Compound, Space group, System, Theory, Remark, Result
Ca5ZnO6, "C2/m, monoclinic", "native O interstitial (O_i), growth conditions giving the lowest defect formation energy", r²SCAN with HSE06 band edges, -, "defect formation energy ΔHD,q (q = +1, EF = EV) 0.74 eV"
TiTa(PO4)3, "R3c, rhombohedral", T = 300 K, r²SCAN, -, lattice thermal conductivity along the a axis within a single 100 nm grain 1.5 W/m·K; intragrain lattice thermal conductivity along b for a grain size of 100 nm 1.5 W/m·K; lattice contribution to the thermal conductivity along c within one grain of size 100 nm 1.3 W/m·K
MgGeAs2 (001) (I-42d)/InAs (100) (F-43m), -, -, HSE06, not checked against measurements, valence band offset (film relative to the substrate) -0.24 eV
Na6ZnF12, "R-3, rhombohedral", -, HSE06, -, maximum absolute local magnetic moment on F (atomic-sphere integration) 0.50 Bohr magnetons; maximum absolute local magnetic moment on Zn (atomic-sphere integration) 0.30 Bohr magnetons
Hf2RuPdSb2, "I-42d, tetragonal", -, r²SCAN, -, effective mass of the hole polaron 0.58 m_e
MnInF6, "P-1, triclinic", -, r²SCAN + spin-orbit coupling, -, orbital contribution to the Mn magnetic moment with spins oriented along [0.60 1 −0.11] -0.006 Bohr magnetons
Ba2IrZnN, "P4/mmm, tetragonal", -, r²SCAN+rVV10, -, Vzz at the Ir nucleus -55.5 ×10²¹ V/m²; EFG asymmetry parameter η at the Ir site 0.00
Ba3Sr2Bi3, P63/mcm, -, r²SCAN+rVV10, -, nearest-neighbour bond length d(Ba–Bi) 3.46 Å; nearest-neighbour bond length d(Sr–Bi) 3.62 Å